Computed values

AlO + I⁺ + 2e⁻ channel in the electron ionization of gas-phase AlOI
functional: CCSD(T)//ωB97X-D3(BJ)
remark: not checked against measurements
0 K thermochemical threshold energy: 13.21 eV